Computed values

According to DFT (r2SCAN), interstitial O at the 30° Shockley partial in Ge (space group Fd-3m) (Burgers vector 1/6⟨112⟩, line along ⟨110⟩, glide plane (111), core structure: glide set, with its core atoms paired along the line, one defect per 16.1 Å of line) has a nearest-neighbor distance of O in bulk, q = 0 of 1.77 Å, a Lowdin charge of O, bulk defect in charge state 0 of -0.75 e and a ΔV_rel (bulk, q = 0) of 13.6 Å^3.
At the DFT-PBEsol level, O interstitial at the 60° 1/2⟨110⟩ dislocation in Cu (space group Fm-3m) (Burgers vector b = 1/2⟨110⟩, ξ = ⟨110⟩, glide on (111), linear defect density of 1 per 7.6 Å) shows a distance between O and its closest neighboring atom in the bulk of 1.95 Å and a q_Löwdin(O), bulk of -1.08 e.
According to RPBE, interstitial oxygen atom at the 1/2⟨110⟩ edge dislocation in Ni (space group Fm-3m) (Burgers vector b = 1/2⟨110⟩, ξ = ⟨112⟩, glide on (111), linear defect density of 1 per 8.7 Å) has an O nearest-neighbour distance at the dislocation core of 1.87 Å, a Loewdin partial charge of the oxygen atom at the dislocation core of -0.86 e, a Hirshfeld-projected atomic moment of oxygen at the dislocation core of 0.12 μ_B, a distance r from the core center, most stable site of 3.1 Å and a Voronoi excess volume of its most favourable core site before segregation of 4.5 %.